Calculated properties

Formula & Case & Method & Remark & Transition-state energy relative to that on the clean surface, both referenced to the gas phase [eV] \\
\hline
HCHO* → CH$_2$* + O* on Ru(0001) with 1.3 2,4-dimethylpentadienyl ligands per nm² preadsorbed & 1.59 nm² cell, dmpd: 2,4-dimethylpentadienyl & optB88-vdW//rev-vdW-DF2 & the same calculation in rev-vdW-DF2 missed its lab check on clean surfaces' barriers; the clean surface's cell may differ in width & 0.14 \\